Simulation summary

| formula | space group | theory | bare plasma frequency ω_pl [eV] | root mean square (RMS) electron velocity on the Fermi surface [×10⁵ m/s] | figure of merit ρ_0λ [×10⁻¹⁶ Ω m²] | plasma frequency along the direction where it is lowest [eV] | maximum plasma frequency [eV] | ρλ product along the best axis [×10⁻¹⁶ Ω m²] |
|---|---|---|---|---|---|---|---|---|
| Sr5Au2Bi5 | C2/m | r2SCAN+rVV10 | 2.19 | 4.04 | 45.5 | 1.32 | 3.20 | 21.5 |